First-principles data

α-AgF₂ (space group #61), element: Ag by PBEsol+U+V (U and V by linear response) -> largest moment of an atom by PBEsol+U+V 0.56 μB
Fe2VO5 (space group C2/c), element: Fe by PBEsol+U+V (U and V by linear response) -> largest moment of an atom by PBEsol+U+V 3.93 μB
corundum-type Co₂O₃, element: Co by PBEsol+U+V (U and V by linear response) -> largest moment of an atom by PBEsol+U+V 0.00 μB
NiHfF₆ (space group #148), element: Ni by PBEsol+U+V (U and V by linear response) -> largest moment of an atom by PBEsol+U+V 1.76 μB
Cr(SO₄)F (space group #82), element: Cr by PBEsol+U+V (U and V by linear response) -> largest moment of an atom by PBEsol+U+V 2.45 μB
KNiCl3 (space group Pm-3m), element: Ni by PBEsol+U+V (U and V by linear response) -> largest moment of an atom by PBEsol+U+V 1.64 μB
Rb₂NiMnCl₆ (space group #123), element: Ni by PBEsol+U+V (U and V by linear response) -> largest moment of an atom by PBEsol+U+V 4.43 μB
NaMn₂F₅ (space group #2), element: Mn by PBEsol+U+V (U and V by linear response) -> largest moment of an atom by PBEsol+U+V 4.20 μB
Ca₄CoO₅ (space group #166), element: Co by PBEsol+U+V (U and V by linear response) -> largest moment of an atom by PBEsol+U+V 2.66 μB
CoTc₂O₈ (space group #15), element: Co by PBEsol+U+V (U and V by linear response) -> largest moment of an atom by PBEsol+U+V 2.60 μB
CuCrF6 (space group R-3), element: Cu by PBEsol+U+V (U and V by linear response) -> largest moment of an atom by PBEsol+U+V 2.33 μB
CuMn₂F₆ (space group #12), element: Cu by PBEsol+U+V (U and V by linear response) -> largest moment of an atom by PBEsol+U+V 4.18 μB
NaCuFe₂S₄ (space group #31), element: Fe by PBEsol+U+V (U and V by linear response) -> largest moment of an atom by PBEsol+U+V 3.56 μB
MnGeN₂ (space group #122), element: Mn by PBEsol+U+V (U and V by linear response) -> largest moment of an atom by PBEsol+U+V 4.02 μB
Co₃(PO₄)₂(OH)₂ (space group #2), element: Co by PBEsol+U+V (U and V by linear response) -> largest moment of an atom by PBEsol+U+V 3.04 μB
Tl₄Cu₂Fe₄O₉ (space group #5), element: Fe by PBEsol+U+V (U and V by linear response) -> largest moment of an atom by PBEsol+U+V 3.62 μB
RaBaCoF₆ (space group #107) by PBEsol+U+V (U and V by linear response) -> largest moment of an atom by PBEsol+U+V 2.54 μB
AlV₂O₄ (space group #109), element: V by PBEsol+U+V (U and V by linear response) -> largest moment of an atom by PBEsol+U+V 1.89 μB
CsCoAlF₆ (space group #12), element: Co by PBEsol+U+V (U and V by linear response) -> largest moment of an atom by PBEsol+U+V 2.61 μB
AgCrF3 (space group C2/c), element: Cr by PBEsol+U+V (U and V by linear response) -> largest moment of an atom by PBEsol+U+V 3.11 μB
CoFeO(PO₄) (space group #15), element: Co by PBEsol+U+V (U and V by linear response) -> largest moment of an atom by PBEsol+U+V 3.89 μB
Co₂FeO₃F (space group #46), element: Co by PBEsol+U+V (U and V by linear response) -> largest moment of an atom by PBEsol+U+V 3.84 μB
layered LiCrO₂ (space group #166), element: Cr by PBEsol+U+V (U and V by linear response) -> largest moment of an atom by PBEsol+U+V 2.46 μB
FeF₃ (space group #204), element: Fe by PBEsol+U+V (U and V by linear response) -> largest moment of an atom by PBEsol+U+V 3.98 μB
NiO (space group Fm-3m), element: Ni by PBEsol+U+V (U and V by linear response) -> largest moment of an atom by PBEsol+U+V 1.67 μB
MnSO₄ (space group #82) by PBEsol+U+V (U and V by linear response) -> largest moment of an atom by PBEsol+U+V 4.12 μB
Mn₄NCl₅ (space group #12), element: Mn by PBEsol+U+V (U and V by linear response) -> largest moment of an atom by PBEsol+U+V 4.13 μB
TlCuF₃ (space group #140), element: Cu by PBEsol+U+V (U and V by linear response) -> largest moment of an atom by PBEsol+U+V 0.79 μB
NiGaF₆ (space group #148), element: Ni by PBEsol+U+V (U and V by linear response) -> largest moment of an atom by PBEsol+U+V 2.17 μB
double perovskite LiBa₂OsO₆, element: Os by PBEsol+U+V (U and V by linear response) -> largest moment of an atom by PBEsol+U+V 0.43 μB
CoFe₂Se₄ (space group #50), element: Fe by PBEsol+U+V (U and V by linear response) -> largest moment of an atom by PBEsol+U+V 3.53 μB
ZnFe₃O₆ (space group #146), element: Fe by PBEsol+U+V (U and V by linear response) -> largest moment of an atom by PBEsol+U+V 3.84 μB